DFT results

## monoclinic Bi1 F1 O3 S1 (010) (P21/m, no. 11), 3.5 Å thick layer
HSE12+SOC results
theoretical bandgap: 3.16 eV